| crystal | space group | case | method | remark | result |
|---|---|---|---|---|---|
| HfO2 | Pca21 | complex of hafnium-site silicon and hafnium-site magnesium, in its lowest form at each charge | r2SCAN meta-GGA | the supercell may bias an open shell's anisotropy; not checked against measurements | lowest principal value of the elastic dipole tensor for q = -3, E_F = E_VBM (positive = expansive) 3.8 eV; middle eigenvalue of the elastic dipole tensor, charge state -3, E_F at the valence band maximum (positive for lattice expansion) 11.1 eV; maximum principal elastic dipole, charge -3, E_F − E_VBM = 0 (positive for expansion) 14.2 eV |
| Li3Ga2 | R-3m | r2SCAN structure | r2SCAN + Boltzmann transport with a constant mean free path | this method missed its lab check | ordinary Hall coefficient for B ∥ a and ω_cτ ≪ 1 at 295 K (R_H < 0 for electrons) 1.99 ×10⁻¹⁰ m³/C; low-field ordinary Hall coeff. (295 K, B ∥ c, n-type negative) 5.56 ×10⁻¹⁰ m³/C; directional mean of the ordinary Hall coefficient for ω_cτ ≪ 1 at 295 K (R_H < 0 for electrons) 3.18 ×10⁻¹⁰ m³/C |
| SiO2(C6H4NO2)(OH)²⁻ (aq) | - | distorted tetrahedral, singlet, ligand bound by 1 ring N; ligand, in any protonation state: picolinate | ωB97M-V/SMD//B3LYP-D4 with no outer waters | - | Si–N(ring) Wiberg bond index 0.39; Wiberg bond index (WBI) of the Si–oxo bond 1.05; WBI of the Si–O(hydroxide) bond 0.65 |
| reaction cyclo[CCHCHCHCHCH]* → cyclo[CCCHCHCHCH]* + H* on Al-terminated Al3Ti(110) | - | - | harmonic transition-state theory on RPBE//rev-vdW-DF2 | - | lg(k_fwd/s⁻¹) at 200 °C 2.0; lg(k_fwd/s⁻¹) at 300 °C 3.9; lg(k_fwd/s⁻¹) at 400 °C 5.2; log10 of the backward rate constant in site⁻¹ s⁻¹ at 300 °C and unit coverages 9.8 |
| amorphous SiO2 (OH/Si = 1/6, modeled as Si36O75H6) | - | one CO2 molecule, at one cell's bottleneck, centred 0.7 Å from the nearest atom of the undisturbed glass, closest contact O to H 1.97 Å | transition-state theory on r2SCAN+rVV10 | not checked against measurements; the glass is a bond-switching model; a lower path may be missing; uncertain by an order of magnitude or more; a real film may be far more permeable | log_10 of the 200 °C dilute-gas permeability through that cell, expressed in mol s⁻¹ m⁻¹ Pa⁻¹ -20.9; log_10 of the 400 °C dilute-gas permeability through that cell, expressed in mol s⁻¹ m⁻¹ Pa⁻¹ -19.2 |
| β-Si3N4(0001) (6.0 NH2/nm², 6.0 NH/nm²) | - | Si atom (in Cl4H2NSi2; bonded to N, Cl and Si, and to N of the surface) of the adsorbed product of the step N-Si(SiCl3)Cl2* + NH3 → N-Si(SiCl3)Cl(NH2)* + HCl (earlier: Si2Cl6 binds at N-H and loses Cl as HCl; SiCl3 = trichlorosilyl), coverage 0.67 per nm² | r2SCAN ΔSCF on r2SCAN+rVV10 geometries | not checked against measurements; the product may have lower forms | Si 2p3/2 core-level shift with respect to Si bound to 3 Cl and another Si in gaseous Si2Cl6 -3.43 eV; initial-state Si 2p3/2 binding energy shift with respect to Si bound to 3 Cl and another Si in gaseous Si2Cl6 -2.63 eV; final-state contribution to the Si 2p3/2 core-level shift relative to Si bonded to 3 Cl and Si in gas-phase Si2Cl6 -0.80 eV |
| fluorinated α-Al2O3 (0001) surface with an F coverage of 15.3 nm⁻² | - | reaction Al* + 3 F* + CH3COOH(g) → Al vacancy + AlF2(CH3COO)(g) + HF(g) at a top Al atom (originally bonded to 3 O and 3 F), 1.37 nm² cell | HSE06-D3(BJ)//r2SCAN+rVV10 | r2SCAN+rVV10 missed its lab check on which materials etch | energy change of the overall reaction per etched atom 4.11 eV |
| gas-phase reaction Ta(OtBu)5 + NH3 → Ta(NH2)(OtBu)4 + tBuOH | - | - | ωB97M(2)//PBE0-D3(BJ) | not checked against measurements | reaction enthalpy at 298 K 43.9 kJ/mol |
| slab of Si0.5Ge0.5(100)-(2×1) with each dimer atom capped by a single H and HCl subsequently added at an areal density of 4.9 nm⁻² | - | recoil ejection of GeH2 from the surface, kick along the outward normal to the group GeH2 as a whole, which has 1 Ge-Si and 1 Ge-Ge bonds to the surface and whose Ge lies 3.36 Å below the highest atom, 1.22 nm² cell at 0 K, one trajectory after a recoil of 5.831 eV | r2SCAN molecular dynamics | - | atomic-sphere magnetic moment of the GeH2 group at t = 13.99 fs 0.00 Bohr magnetons; atomic-sphere magnetic moment of the GeH2 group at t = 29.39 fs 0.00 Bohr magnetons; atomic-sphere magnetic moment of the GeH2 group at t = 49.19 fs 0.00 Bohr magnetons; atomic-sphere magnetic moment of the GeH2 group at t = 77.79 fs 0.00 Bohr magnetons; atomic-sphere magnetic moment of the GeH2 group at t = 123.2 fs 0.00 Bohr magnetons; atomic-sphere magnetic moment of the GeH2 group at t = 180.55 fs 0.00 Bohr magnetons |
| BN | F-43m | nitrogen-site chlorine, charge +1, 1 unpaired electron, no free-carrier scattering, 1e20 defects/cm³ | PBEsol (partly with r2SCAN force constants) + T-matrix and Boltzmann transport | the same calculation in r2SCAN missed its lab check on dopants that give free carriers; leaves out scattering by the defect's spin or reorientation; rough, as a distortion around the defect is nearly unstable; rough, as it relaxed to another structure than r2SCAN's; that move may be an artifact of one k-point | mean phonon-defect scattering rate τ⁻¹ at 3 THz from the mass perturbation V_M alone 0.073 ns⁻¹; mean phonon-defect scattering rate τ⁻¹ at 4 THz from the mass perturbation V_M alone 0.25 ns⁻¹; mean phonon-defect scattering rate τ⁻¹ at 6 THz from the mass perturbation V_M alone 1.6 ns⁻¹; mean phonon-defect scattering rate τ⁻¹ at 8 THz from the mass perturbation V_M alone 7.8 ns⁻¹; mean phonon-defect scattering rate τ⁻¹ at 12 THz from the mass perturbation V_M alone 110 ns⁻¹; mean phonon-defect scattering rate τ⁻¹ at 16 THz from the mass perturbation V_M alone 77 ns⁻¹ |
| additional N atom in a-Ti42Si8N50 | - | in one cell, at the most stable site, with nearby atoms Si 1.84, Ti 2.00, Ti 2.03, Ti 2.12, Ti 2.20 Å away | r2SCAN meta-GGA | a learned potential made the glass | lowest of the three normal-mode frequencies of nitrogen in a rigid host 457 cm^-1; partial-Hessian vibrational frequency (only the N atom displaced, middle of three modes) 507 cm^-1; N vibrational frequency (frozen host, highest of three modes) 661 cm^-1 |
| InGaZnO4 | P2/m | Ag on Ga's site, Ga and Zn ordered in rows, charge +1, spin 1/2, about Cs symmetry, nucleus: O with 1 Ga at 1.86 Å, 1 Ag at 2.00 Å and 1 Zn at 2.02 Å, 3.48 Å from the atom with the most spin, mean of 2 alike | HSE06 hybrid DFT | - | ¹⁷O principal hyperfine coupling constant (smallest in magnitude) 6.51 MHz; intermediate-magnitude principal value of the ¹⁷O hyperfine tensor 8.66 MHz; oxygen-17 hyperfine interaction tensor eigenvalue farthest from zero -24.0 MHz; core-polarization contribution to the ¹⁷O isotropic hyperfine coupling constant 7.92 MHz |
| W in place of one Rh atom 4.5 Å below the stepped Rh(211) surface | - | - | r2SCAN+rVV10 on rescaled rev-vdW-DF2 geometries | the same calculation in rev-vdW-DF2 missed its lab check on pure metals; the slab may have a lower magnetic state | substitution energy of W for Rh relative to bulk W and bulk Rh -0.87 eV |
| BP | F-43m | antiphase boundary on (110), repeated every 30 Å | HSE06 on r2SCAN geometries | not checked against measurements | computed band-gap shrinkage 0.170 eV; ΔE_VBM (E_VBM minus that of the perfect crystal) 0.032 eV; ΔE_c relative to the perfect crystal (positive = higher in energy) -0.138 eV; computed band gap of the perfect crystal 1.960 eV |
| the Ti adatom on Si-terminated C54 TiSi2(111) | - | top atoms shifted to the lowest form found in the cut's own cell, with a the shortest axis and c the longest | PBEsol + transition-state theory with r2SCAN vibrations | the same calculation in r2SCAN missed its lab check on pure metals' adatoms; a lower path may exist; the path runs obliquely to this direction | log₁₀(D_∥ / cm² s⁻¹) of the defect at 300 °C, parallel to [-110] -18.7; lg(δD) for surface mass transport parallel to [-110], δD in cm³/s, T = 100 °C, stoichiometric crystal -46.6; lg(δD) for surface mass transport parallel to [-110], δD in cm³/s, T = 300 °C, stoichiometric crystal -34.2; lg(δD) for surface mass transport parallel to [-110], δD in cm³/s, T = 400 °C, stoichiometric crystal -30.8 |
| ZrO2 | Pca21 | silicon interstitial | r2SCAN with HSE06 band edges | a lower state may be missing; the host's gap may be too narrow | transition level ε(2+/0) measured from the VBM 4.19 eV; transition level ε(2+/0) measured down from the CBM 1.31 eV |